Simulation summary

Crystal; Symmetry; Case; Method; Remark; Result
beta-gallium sesquioxide; -; N_{O}–V_{O} center, O sites: CN = 4 to Ga, d_avg = 2.01 Å, and CN = 3 to Ga, d_avg = 1.87 Å, M = 1 μB (q = +2), 0 μB (q = +1), metastable at q = +1; HISS; such barriers missed their lab check, and real ones can be far lower; "classical activation energy for electron capture at charge +2, from the CC diagram 0.30 eV; nonradiative electron capture barrier in the Marcus approximation, charge state +2 before capture 0.30 eV"
monoclinic hafnium(IV) oxide; #14; Ba_{Hf}–F_{O} center, at the O site with 3 Hf neighbors (average distance 2.08 Å), spin moment 1 μB in the +2 charge state and 0 μB in the +1 charge state; DD-r²SCAN; such barriers missed their lab check, and real ones can be far lower; classical activation energy for electron capture at charge +2, from the CC diagram 2.46 eV